triclinic As8 Cd3 Mg1 Si4 in No. 1; HSEsol; computed least direct gap 1.83 eV; computed band gap with spin-orbit coupling 1.76 eV; density 4.78 g/cm³; energy above competing phases 3 meV/atom
cubic C3 Nb1 W3 in No. 221; PBEsol; volume 11.4 Å³ per atom
triclinic Cu3 O8 Ta2 in No. 2; r²SCAN+U; shear modulus 59 GPa; Young's modulus 153 GPa
VW2Si6 in I4/mmm; r²SCAN; formation energy -0.35 eV per atom
tetragonal Bi2 Li1 Sm1 in No. 129; r²SCAN; phonon-limited resistivity at 300 K along the best direction in r2SCAN 22.69 μΩ cm; ratio of the highest to the lowest resistivity by direction in r2SCAN 7.61; phonon-limited resistivity at 77 K by Ziman's formula in r2SCAN 6.71 μΩ cm; rise of the phonon-limited resistivity with temperature at 300 K in r2SCAN 0.346 % per K; Drude lifetime of the electrons at 300 K in r2SCAN 9.1 fs; plasma energy in r2SCAN 4.11 eV
tetragonal As1 O5 Ta1 in No. 85; a symmetry test for piezoelectricity; largest harvesting figure e31,f²/ε 0.0 GPa; hydrostatic piezoelectric coefficient 0.0 pC/N; largest piezoelectric shear coefficient 0.0 pC/N; largest coupling of a shear thickness vibration 0.0 %
rhombohedral double perovskite Ba2BiSbO6; HSE06; computed band gap 2.87 eV
tetragonal Al1 Mo1 O6 Re1 in No. 102; r²SCAN; density 7.39 g/cm³; energy above competing phases 13 meV/atom; cohesive energy 6.03 eV/atom